## ScZrRuCu (space group P4mm)
DFT-PBEsol results
remark: without LO-TO splitting
top optical phonon: 279 cm⁻¹

## AcAg2BSe3S (space group P1)
DFT-HSE06 results
remark: doubtful
energy of formation: -0.9 eV per atom

## B6P2AsSb3 (space group P3m1), -1.6% (10-10) biaxial strain
DFT-r2SCAN results
lattice constant c: 17.05 Å
density: 5.315 g/cm³
mean distance to the nearest neighbour: 2.059 Å
shortest distance from B to its first shell of neighbours: 1.933 Å
longest distance from B to its first shell of neighbours: 2.263 Å
strain normal to the (10-10) plane: 0.470 %

## YCo2P2 (space group I4/mmm), -1.6% (100) biaxial strain
revTPSS results
net moment: 0.3 μB per atom

## BaRh2Cu (space group R-3m)
PET-OMAD-S (machine-learned potential) results
shear modulus (Hill average): 31.28 GPa
Young's modulus (Hill average): 82.13 GPa
elastic constant C11: 195.0 GPa
elastic constant C12: 60.28 GPa
elastic constant C13: 15.75 GPa
elastic constant C33: 119.1 GPa

## Ag2AuTlTiS4 (space group P-42m)
DFT-PBEsol results
volume: 24 Å³ per atom

## BaSr2NiO4 (space group C2/c), at 7.5 GPa
optB88-vdW results
largest spin moment on one atom: 1.240 μB

## Mg3TiRh4 (space group P4/mmm)
DFT-PBEsol results
remark: without LO-TO splitting
top optical phonon: 347 cm⁻¹

## Ti2CO (space group P-3m1), fixed Ti2CN cell
DFT-HSE06 results
density of states within about 0.4 eV of the Fermi level: 0.381 states/eV per atom

## ordered PbSnSeTe0.5S0.5 (space group Cm), under uniaxial strain of +0.8% in the [010] direction
DFT-r2SCAN results
calculated band gap: 0.5 eV

## ZrPt8 (space group I4/mmm)
AM05 results
density of states within about 0.4 eV of the Fermi level: 0.855 states/eV per atom

## In6N3S2O (space group C2/m)
DFT-r2SCAN results
lowest optical phonon at the zone centre (negative if imaginary): -144.9 cm⁻¹

## AgCu2AsS4 (space group Pmn21)
DFT-PBEsol results
energy of formation: -0.2 eV per atom

## Ca4AgZn (space group P4/mmm)
DFT-HSE06 results
density of states within about 0.2 eV of the Fermi level: 0.727 states/eV per atom

## Mn3MoRu2 (space group P4/mmm)
TM results
remark: doubtful
volume: 13 Å³ per atom

## Sc2AuZnSi2 (space group P-6m2)
DFT-PBEsol results
energy of formation: -0.7 eV per atom